Simulation summary

PBEsol run on Lu3GaC2F4 (space group Cm) finished: conduction-band effective mass = 0.99 m_0
optB86b-vdW run on MgLaSn (space group P4/nmm) finished: mean atomic volume = 28.0 A^3/atom
PBEsol run on ordered LaZn1.5Hg1.5Si (space group C2) finished: longitudinal wave speed cL in a polycrystal = 4.012 km/s, aggregate shear-wave velocity VS = 2.281 km/s, Debye temperature derived from elastic moduli = 276.6 K
EAM (force field) run on MoFe4 (space group I4/m) finished: mean atomic volume = 12.4 A^3/atom